Relaxed structures from a DFT study of randomly placed Ru atoms on Al sites in Al3Sc (Pm-3m); 2.9 per 100 lattice sites, or 4% of the Al sites

They can include metastable forms, forms that only their symmetry keeps from distorting, and reference structures, such as a clean host or a free molecule. Many lattices were held, and may come from another functional. Learned potentials proposed many of the starting structures, and made any amorphous part.

A periodic cell (150 Al, 6 Ru and 52 Sc atoms), relaxed in PBEsol with the lattice free:
208
Lattice="0.0017 8.1202 -12.2115 -0.003 12.1861 8.1448 16.2629 -0.0018 -0.0033" pbc="T T T"
Al 2.029 8.13 -10.178
Al 6.092 8.111 -10.178
Al 10.17 8.109 -10.176
Al 14.242 8.117 -10.178
Al 12.206 10.15 -10.178
Al 0 10.154 -10.179
Al 4.063 10.152 -10.184
Al 8.135 10.152 -10.181
Al 2.031 6.071 -8.153
Sc 0.004 12.203 -8.161
Sc 4.062 12.196 -8.161
Sc 8.13 12.196 -8.15
Al 6.09 6.085 -8.138
Al 10.165 6.088 -8.138
Al 14.241 6.075 -8.15
Sc 0.008 8.126 -8.139
Sc 4.058 8.121 -8.143
Sc 8.129 8.123 -8.144
Sc 12.205 8.117 -8.144
Al 2.033 10.173 -8.14
Al 6.094 10.159 -8.143
Al 10.168 10.157 -8.144
Al 14.238 10.16 -8.143
Sc 12.208 12.202 -8.148
Al 14.246 16.294 -6.171
Al 6.093 4.057 -6.104
Al 10.17 4.065 -6.104
Al 4.06 6.09 -6.106
Al 8.127 6.094 -6.105
Al 12.209 6.092 -6.108
Al 16.256 6.093 -6.107
Al 2.032 8.124 -6.1
Al 6.092 8.125 -6.106
Al 10.167 8.13 -6.105
Al 14.238 8.132 -6.106
Al 0.018 10.187 -6.099
Al 4.044 10.17 -6.102
Al 8.131 10.159 -6.103
Al 12.209 10.166 -6.106
Al 6.084 12.209 -6.105
Al 10.169 12.193 -6.107
Al 14.251 12.231 -6.098
Al 2.035 12.282 -6.054
Al 0.076 14.224 -6.055
Al 8.14 14.215 -6.103
Al 12.23 14.228 -6.096
Al 6.083 16.218 -6.1
Al 10.182 16.25 -6.109
Al 3.977 14.213 -6.042
Al 2.023 16.153 -6.042
Sc 4.056 4.059 -4.072
Sc 8.138 4.058 -4.071
Sc 12.204 4.061 -4.079
Sc 16.259 4.063 -4.069
Al 2.026 6.106 -4.062
Al 6.095 6.099 -4.075
Al 10.172 6.108 -4.064
Al 14.232 6.111 -4.067
Sc 4.053 8.141 -4.057
Sc 8.138 8.134 -4.062
Sc 12.209 8.146 -4.07
Sc 16.26 8.139 -4.073
Al 2.011 10.162 -4.064
Al 6.098 10.16 -4.06
Al 10.185 10.16 -4.073
Al 14.244 10.186 -4.061
Sc 0.012 12.209 -4.057
Sc 4.057 12.163 -4.055
Sc 8.14 12.173 -4.059
Sc 12.198 12.184 -4.066
Ru 2.052 14.198 -4.122
Al 6.104 14.205 -4.064
Al 10.173 14.199 -4.062
Sc 4.058 16.242 -4.053
Sc 8.141 16.234 -4.062
Sc 12.207 16.224 -4.055
Sc 16.25 16.22 -4.07
Al 2.011 18.255 -4.057
Al 6.096 18.263 -4.07
Al 10.183 18.263 -4.074
Sc 4.055 20.294 -4.067
Sc 8.137 20.299 -4.069
Sc 12.209 20.285 -4.066
Sc 16.257 20.296 -4.067
Al 14.242 18.24 -4.037
Al 14.284 14.19 -3.938
Al 1.944 12.319 -2.051
Al 3.986 14.194 -2.105
Al 1.933 15.967 -2.111
Al 4.06 2.021 -2.036
Al 8.137 2.021 -2.039
Al 12.222 2.009 -2.042
Al 16.24 2.012 -2.038
Al 2.023 4.055 -2.036
Al 6.099 4.056 -2.041
Al 10.176 4.052 -2.041
Al 14.228 4.059 -2.043
Al 4.041 6.108 -2.038
Al 8.157 6.106 -2.038
Al 12.202 6.122 -2.038
Al 16.257 6.121 -2.038
Al 2.006 8.229 -1.962
Al 6.091 8.167 -2.036
Al 10.194 8.251 -1.958
Al 14.239 8.277 -1.989
Al 3.898 10.192 -1.95
Al 10.187 12.07 -1.951
Al 14.291 12.146 -1.986
Al 6.084 12.161 -2.03
Al 8.155 14.199 -2.032
Al 12.18 14.184 -2.024
Ru 16.214 14.171 -1.982
Al 14.298 16.139 -2.023
Al 6.083 16.224 -2.03
Al 10.169 16.236 -2.024
Al 0.016 18.258 -2.03
Al 4.031 18.251 -2.031
Al 8.133 18.269 -2.031
Al 12.207 18.253 -2.029
Al 0.03 10.17 -1.934
Al 8.232 10.158 -1.947
Al 12.225 10.175 -1.922
Al 14.291 14.213 -0.095
Al 2.026 2.028 -0.003
Al 6.099 2.023 -0.004
Al 10.173 2.021 -0.004
Al 14.23 2.01 -0.011
Sc 4.064 4.064 -0.008
Sc 8.138 4.062 -0.005
Sc 12.204 4.057 -0.005
Sc 16.254 4.059 -0.009
Al 2.018 6.101 -0.003
Al 6.098 6.096 -0.008
Al 10.179 6.095 -0.002
Al 14.23 6.09 -0.012
Sc 4.077 8.109 -0.01
Sc 8.119 8.102 -0.007
Sc 12.226 8.135 0.003
Sc 16.237 8.141 0.001
Ru 1.999 10.175 0.006
Al 6.087 10.161 -0.009
Ru 10.185 10.154 0.006
Ru 14.246 10.178 -0.018
Sc 4.042 12.213 -0.008
Sc 8.109 12.208 0.004
Sc 12.227 12.178 0.012
Sc 16.252 12.157 0.005
Al 1.945 14.208 -0.035
Al 6.078 14.208 0
Al 10.169 14.21 0.012
Sc 0.004 16.245 0.02
Sc 4.046 16.228 -0.001
Sc 8.122 16.241 0.007
Sc 12.199 16.233 0.007
Al 2.026 4.066 2.022
Al 6.098 4.072 2.025
Al 10.173 4.065 2.028
Al 14.231 4.055 2.025
Al 4.05 6.111 2.022
Al 8.147 6.109 2.028
Al 12.217 6.126 2.031
Al 16.248 6.129 2.024
Al 6.095 8.161 2.022
Al 2.012 8.263 1.956
Al 10.186 8.25 1.958
Al 3.975 10.157 1.952
Al 8.209 10.15 1.953
Al 12.237 10.154 1.987
Al 16.23 10.152 2.002
Al 2.007 12.07 1.976
Al 6.088 12.147 2.03
Al 10.18 12.054 1.963
Al 4.03 14.2 2.03
Al 8.142 14.2 2.039
Al 12.223 14.184 2.036
Al 2.02 16.24 2.036
Al 14.232 16.241 2.033
Al 14.235 8.363 2.055
Al 14.232 11.961 2.061
Al 16.243 14.183 2.055
Al 2.032 6.111 4.041
Al 6.086 6.101 4.07
Al 10.17 6.112 4.066
Al 14.243 6.103 4.068
Sc 0.02 8.118 4.058
Sc 4.061 8.13 4.055
Sc 8.123 8.128 4.062
Sc 12.194 8.121 4.062
Al 2.035 10.136 4.098
Al 6.092 10.147 4.054
Al 10.162 10.146 4.084
Ru 14.229 10.155 4.087
Sc 0.013 12.171 4.082
Sc 4.059 12.167 4.07
Sc 8.128 12.169 4.067
Sc 12.182 12.178 4.059
Al 2.019 14.197 4.079
Al 6.092 14.208 4.07
Al 10.17 14.196 4.062
Al 14.232 14.202 4.079
Al 12.302 10.138 6.038
Al 16.176 10.123 6.048
Al 14.23 12.079 6.032
Al 4.055 10.131 6.11
Al 8.122 10.145 6.103
Al 2.015 12.159 6.114
Al 6.093 12.175 6.11
Al 10.178 12.157 6.101

A periodic cell (150 Al, 6 Ru and 52 Sc atoms), relaxed in PBEsol with the lattice free:
208
Lattice="-12.2047 -8.1217 -4.0744 -8.1353 4.068 12.2054 -4.0711 12.1777 -8.1305" pbc="T T T"
Al -14.225 4.042 -10.17
Al -12.105 6.177 -10.164
Al -10.175 6.18 -8.225
Al -6.105 10.148 -8.153
Sc -16.232 4.049 -8.15
Sc -12.197 4.055 -8.133
Al -14.242 6.087 -8.133
Sc -12.253 8.122 -8.092
Sc -8.116 8.126 -8.097
Al -14.246 -1.944 -8.043
Al -14.247 1.945 -8.009
Al -12.316 -1.942 -6.097
Ru -14.247 -0.001 -6.103
Al -10.164 -0.002 -6.097
Al -12.285 1.945 -6.1
Al -16.275 2.032 -6.1
Ru -18.304 4.07 -6.082
Al -14.231 4.076 -6.103
Al -10.176 4.057 -6.114
Al -20.226 6.004 -6.111
Al -16.393 6.013 -6.08
Al -12.182 6.091 -6.105
Al -8.167 6.094 -6.107
Al -14.261 8.101 -6.095
Al -10.187 8.131 -6.088
Al -6.105 8.124 -6.089
Al -8.133 10.151 -6.095
Al -4.057 10.155 -6.088
Al -6.096 12.172 -6.102
Al -14.25 1.953 -4.196
Al -18.293 2.113 -4.171
Sc -12.212 -4.063 -4.071
Al -10.174 -2.027 -4.072
Al -14.245 -1.944 -4.15
Sc -16.305 0.018 -4.054
Sc -8.129 -0.009 -4.062
Al -10.177 2.023 -4.091
Al -6.101 2.021 -4.065
Sc -16.258 4.053 -4.059
Sc -12.201 4.055 -4.076
Sc -8.139 4.056 -4.074
Sc -4.066 4.063 -4.066
Al -18.371 6.029 -4.067
Al -14.25 6.085 -4.08
Al -10.177 6.096 -4.054
Al -6.099 6.095 -4.053
Sc -16.278 8.123 -4.058
Sc -12.218 8.127 -4.061
Sc -8.139 8.133 -4.055
Sc -4.1 8.134 -4.073
Al -10.178 10.151 -4.055
Sc -8.162 12.169 -4.096
Sc -12.178 0.002 -4.037
Al -6.086 10.245 -3.932
Ru -20.334 6.073 -2.061
Al -18.392 7.996 -2.05
Al -12.224 -6.097 -2.031
Al -14.239 -4.063 -2.037
Al -10.183 -4.05 -2.024
Al -8.055 -2.121 -2.025
Al -16.262 -2.027 -2.046
Al -12.213 -2.029 -2.03
Al -14.248 0.013 -2.023
Al -10.163 -0.01 -2.035
Al -6.101 0.005 -2.035
Al -16.268 2.042 -2.043
Al -12.215 2.029 -2.028
Al -8.147 2.024 -2.023
Al -4.067 2.024 -2.036
Al -2.037 4.044 -2.032
Al -14.234 4.055 -2.048
Al -10.171 4.059 -2.027
Al -6.093 4.064 -2.031
Al -18.387 4.161 -2.031
Al -16.256 6.089 -2.034
Al -12.222 6.093 -2.024
Al -8.147 6.098 -2.031
Al -3.981 6.173 -2.026
Al -14.251 8.125 -2.027
Al -10.171 8.127 -2.028
Al -6.109 8.11 -2.027
Al -16.294 10.144 -2.032
Al -12.233 10.161 -2.034
Al -8.061 10.224 -2.032
Al -10.172 12.207 -2.02
Al -6.115 -2.121 -0.088
Al -22.274 6.092 -0.11
Al -18.392 6.091 -0.084
Sc -16.264 -4.061 -0.006
Sc -12.214 -4.062 0.005
Al -14.234 -2.021 0.012
Sc -16.278 0.018 0.002
Sc -12.23 0.014 -0.008
Sc -8.106 -0.006 -0.037
Sc -4.072 -0.013 -0.011
Al -18.302 2.049 0.006
Al -6.111 2.022 0.015
Al -2.032 2.022 -0.002
Sc -20.341 4.032 0.023
Sc -12.172 4.05 -0.013
Sc -16.302 4.066 -0.037
Sc -8.135 4.059 0.005
Sc -4.066 4.056 0.003
Al -10.183 6.092 0.016
Al -6.093 6.097 -0.008
Sc -24.393 8.108 -0.008
Sc -16.289 8.115 -0.003
Sc -12.211 8.139 0.005
Sc -8.14 8.123 -0.002
Sc -20.327 8.152 0.038
Al -14.256 10.156 0.021
Al -10.161 10.167 0.005
Sc -12.199 12.192 0.009
Sc -8.143 12.163 -0.001
Al -14.233 -6.179 0.071
Al -10.172 -1.95 0.085
Al -10.18 1.946 0.124
Al -14.226 2.116 0.127
Al -14.242 6.011 0.08
Al -18.315 10.236 0.08
Al -10.073 14.214 0.074
Al -14.226 -4.05 2.036
Al -16.286 -2.02 2.027
Al -12.119 -1.952 2.035
Al -8.247 -1.945 2.026
Al -18.304 0.013 2.034
Al -14.25 -0.005 2.031
Ru -10.189 0.005 2.037
Al -6.102 -0.014 2.019
Al -8.218 1.944 2.03
Al -20.366 2.039 2.046
Al -12.205 2.035 2.032
Al -4.043 2.022 2.039
Al -16.195 2.123 2.028
Al -22.379 4.087 2.023
Al -18.313 4.082 2.023
Ru -14.225 4.07 2.031
Al -10.161 4.074 2.037
Al -6.106 4.055 2.036
Al -16.165 6.011 2.024
Al -12.303 6.017 2.032
Al -20.362 6.092 2.049
Al -8.128 6.085 2.038
Al -18.299 8.086 2.026
Al -14.252 8.147 2.033
Al -10.179 8.117 2.036
Al -6.107 8.122 2.03
Al -8.118 10.149 2.025
Al -16.374 10.239 2.037
Al -12.199 10.172 2.037
Ru -18.305 12.177 2.03
Al -14.236 12.184 2.041
Al -10.087 12.275 2.033
Al -12.202 14.21 2.036
Al -10.182 1.948 3.947
Al -14.229 2.119 3.936
Sc -16.256 -4.037 4.027
Al -10.181 -1.942 3.981
Sc -20.319 4.068 4.043
Al -14.238 6.01 3.977
Al -10.17 10.17 4.05
Al -18.302 -2.038 4.079
Al -14.237 -2.025 4.06
Sc -20.343 0.011 4.075
Sc -16.281 0.019 4.055
Sc -12.243 0.013 4.072
Sc -8.109 0.005 4.095
Al -18.31 2.043 4.067
Al -6.094 2.026 4.055
Sc -12.172 4.049 4.079
Sc -16.295 4.061 4.093
Sc -8.131 4.051 4.069
Al -18.308 6.093 4.079
Al -10.176 6.092 4.06
Al -6.101 6.094 4.069
Sc -16.281 8.121 4.052
Sc -12.209 8.134 4.066
Sc -8.138 8.13 4.074
Al -14.252 10.161 4.06
Sc -12.196 12.197 4.069
Al -18.202 -4.156 6.09
Al -20.335 -2.04 6.096
Al -16.259 -2.019 6.104
Al -18.316 0.019 6.098
Al -14.251 0.015 6.085
Al -10.178 0.003 6.101
Al -16.236 2.041 6.099
Al -12.225 2.033 6.09
Al -8.15 2.027 6.099
Al -6.087 4.036 6.107
Al -14.232 4.06 6.111
Al -10.169 4.058 6.097
Al -16.249 6.088 6.091
Al -12.223 6.091 6.094
Al -8.125 6.09 6.107
Al -14.24 8.123 6.09
Al -10.172 8.127 6.112
Al -12.187 10.166 6.112
Al -18.293 -2.032 8.139
Sc -16.311 0.018 8.106
Sc -12.184 0.004 8.102
Sc -8.127 4.049 8.137
Sc -12.21 4.053 8.14
Al -10.17 6.092 8.132
Al -14.243 1.949 8.236
Al -10.18 2.026 8.154
Al -12.3 1.944 10.171
Al -10.172 4.054 10.167

A periodic cell (150 Al, 6 Ru and 52 Sc atoms), relaxed in PBEsol with the lattice free:
208
Lattice="-4.067 12.2007 0.0022 0.0018 -0.0024 -16.258 -16.2636 -4.0655 0.0012" pbc="T T T"
Sc -16.238 -0.019 -16.241
Sc -12.205 0.047 -16.245
Sc -12.21 4.047 -16.249
Sc -16.25 4.076 -16.215
Al -10.174 6.075 -16.248
Sc -16.26 8.121 -16.221
Al -16.224 -2.03 -14.231
Al -12.2 -2.008 -14.218
Al -2.028 -0.001 -14.232
Al -10.106 0.136 -14.246
Al -6.175 0.12 -14.248
Ru -8.117 2.034 -14.238
Al -4.062 2.032 -14.245
Al -10.109 3.91 -14.242
Al -6.173 3.947 -14.241
Al -18.285 4.022 -14.231
Al -2.018 4.096 -14.235
Al -16.247 6.097 -14.218
Al -12.213 6.078 -14.229
Al -8.142 6.113 -14.226
Al -4.073 6.085 -14.237
Al -18.283 8.149 -14.228
Al -14.228 8.148 -14.231
Al -10.172 8.136 -14.232
Al -6.105 8.143 -14.23
Al -12.216 10.157 -14.237
Al -8.144 10.185 -14.229
Al -4.056 10.163 -14.232
Al -14.224 0.094 -14.145
Al -16.156 2.031 -14.127
Al -12.311 2.037 -14.145
Al -14.231 3.965 -14.139
Al -10.081 2.025 -12.282
Al -6.192 2.03 -12.289
Al -14.208 -2.037 -12.174
Al -10.161 -2.025 -12.219
Sc -16.277 -0.035 -12.191
Sc -12.155 -0.016 -12.2
Sc -8.144 -0.029 -12.18
Sc -4.076 0.008 -12.201
Ru -14.241 2.032 -12.173
Al -2.036 2.029 -12.207
Sc -16.288 4.101 -12.189
Sc -12.163 4.081 -12.204
Sc -8.139 4.087 -12.179
Sc -4.074 4.055 -12.209
Al -18.293 6.105 -12.197
Al -14.227 6.118 -12.189
Al -10.168 6.096 -12.214
Al -6.105 6.091 -12.219
Al -2.035 6.093 -12.191
Sc -20.321 8.13 -12.193
Sc -16.252 8.146 -12.188
Sc -12.203 8.138 -12.193
Sc -8.143 8.147 -12.193
Sc -4.07 8.124 -12.203
Al -10.18 10.177 -12.214
Al -6.101 10.17 -12.199
Al -12.272 2.027 -10.254
Al -16.246 -2.027 -10.156
Al -6.114 0 -10.169
Al -2.03 0.01 -10.161
Al -14.215 0.087 -10.244
Al -16.167 2.031 -10.244
Al -8.146 2.023 -10.161
Al -4.077 2.032 -10.174
Al -18.288 4.049 -10.163
Al -14.226 3.962 -10.247
Al -10.176 4.035 -10.17
Al -6.105 4.052 -10.174
Al -2.027 4.071 -10.165
Al -16.228 6.101 -10.159
Al -12.23 6.097 -10.163
Al -8.135 6.104 -10.163
Al -4.074 6.093 -10.168
Al -18.282 8.145 -10.158
Al -6.099 8.129 -10.163
Al -10.179 8.154 -10.159
Al -8.13 10.172 -10.158
Al -4.064 10.165 -10.161
Al -12.109 -2.021 -10.077
Al -8.233 -2.033 -10.076
Al -10.17 -0.071 -10.085
Al -14.23 8.232 -10.076
Sc -16.256 -4.062 -8.124
Al -14.227 -2.017 -8.145
Ru -10.169 -2.034 -8.135
Sc -16.256 0.002 -8.129
Sc -12.218 0.041 -8.13
Sc -8.117 0.026 -8.125
Sc -4.069 0.004 -8.127
Al -18.28 2.028 -8.137
Al -14.231 2.033 -8.122
Al -10.175 2.04 -8.133
Al -6.106 2.037 -8.124
Al -2.032 2.037 -8.121
Sc -16.26 4.053 -8.135
Sc -12.2 4.058 -8.127
Sc -8.137 4.071 -8.129
Sc -4.067 4.064 -8.126
Al -18.291 6.094 -8.122
Al -14.229 6.079 -8.131
Al -10.17 6.094 -8.124
Al -6.097 6.097 -8.122
Sc -16.286 8.104 -8.129
Sc -12.173 8.099 -8.124
Sc -8.13 8.135 -8.126
Sc -4.058 8.128 -8.125
Al -10.166 10.168 -8.12
Al -6.096 10.169 -8.122
Al -12.096 -2.027 -6.189
Al -8.234 -2.037 -6.171
Al -10.17 -0.101 -6.165
Al -14.237 8.242 -6.176
Al -16.26 -2.033 -6.09
Al -14.212 -0.016 -6.083
Al -6.117 0.007 -6.086
Al -2.027 0.005 -6.092
Al -16.254 2.024 -6.099
Al -12.178 2.027 -6.079
Al -8.163 2.024 -6.096
Al -4.072 2.037 -6.08
Al -18.29 4.043 -6.082
Al -14.229 4.039 -6.089
Al -6.106 4.049 -6.082
Al -10.17 4.06 -6.083
Al -2.028 4.076 -6.079
Al -16.244 6.102 -6.102
Al -12.215 6.103 -6.086
Al -8.139 6.105 -6.092
Al -4.055 6.094 -6.077
Al -10.18 8.148 -6.091
Al -6.096 8.132 -6.089
Al -18.28 8.172 -6.088
Al -8.129 10.172 -6.093
Al -4.056 10.165 -6.087
Sc -16.242 -0.033 -4.076
Sc -12.184 0.026 -4.051
Sc -8.156 -0.032 -4.068
Sc -4.072 0.01 -4.057
Sc -16.256 4.09 -4.095
Sc -12.202 4.062 -4.05
Sc -8.137 4.083 -4.077
Sc -20.306 8.132 -4.056
Sc -16.252 8.125 -4.097
Sc -12.219 8.135 -4.057
Sc -8.142 8.145 -4.062
Al -6.094 10.168 -4.057
Al -18.207 2.021 -3.969
Al -6.188 2.029 -3.979
Al -2.026 2.039 -4.041
Sc -4.072 4.061 -4.047
Al -18.284 6.1 -4.03
Al -14.235 6.109 -4.032
Al -10.173 6.092 -4.046
Al -6.1 6.09 -4.041
Sc -4.059 8.125 -4.05
Al -10.186 10.175 -4.046
Al -14.131 -2.017 -3.947
Al -10.25 -2.016 -3.934
Al -14.307 2.019 -3.938
Al -10.089 2.022 -3.942
Al -16.264 -2.043 -2.032
Ru -12.203 -2.009 -2.033
Al -14.23 0.003 -2.025
Al -10.17 0.025 -2.02
Al -2.019 -0.005 -2.032
Al -6.167 0.12 -2.02
Ru -16.278 2.02 -2.032
Ru -8.126 2.026 -2.028
Al -4.053 2.043 -2.018
Al -12.196 2.052 -2.012
Al -6.169 3.941 -2.019
Al -18.2 3.952 -2.026
Al -14.316 3.982 -2.026
Al -10.106 3.972 -2.019
Al -1.952 4.146 -2.029
Al -16.264 6.103 -2.027
Al -12.206 6.08 -2.026
Al -8.145 6.116 -2.03
Al -4.075 6.086 -2.026
Al -10.177 8.127 -2.027
Al -6.097 8.147 -2.026
Al -18.199 8.235 -2.027
Al -14.319 8.223 -2.025
Al -12.196 10.151 -2.03
Al -8.146 10.185 -2.028
Al -4.039 10.164 -2.029
Al -14.144 -2.008 -0.115
Al -10.254 -2.004 -0.107
Al -18.197 2.024 -0.082
Al -14.313 2.025 -0.116
Sc -8.148 -0.019 -0.02
Sc -4.067 0.014 -0.004
Al -10.048 2.027 -0.038
Al -6.235 2.033 -0.001
Al -2.021 2.043 -0.017
Sc -8.141 4.083 0.002
Sc -4.067 4.065 -0.001
Al -18.284 6.095 -0.026
Al -14.238 6.09 -0.019
Al -6.098 6.085 0.002
Sc -20.311 8.133 -0.003
Sc -12.207 8.116 -0.004
Sc -8.139 8.149 0.001
Sc -4.052 8.122 -0.003
Al -10.173 10.191 -0.001
Al -6.096 10.17 0.001
